Simulation summary

Crystal	Space group	Theory	Remark	Mixing energy relative to CsAuF4 and RbAuF4 in the Immm structure [meV per atom]
ordered Cs0.5Rb0.5AuF4	No. 44	DFT (r2SCAN)	doubtful: the cell and its end members may not have kept one structure	3.511